Computed values

We ran rVV10 on a neutral W vacancy (next to 2 Se and 4 Te) in WSeTe (Cm) (24-atom cell, from the pure elements) and found that its formation energy is 2.06 eV.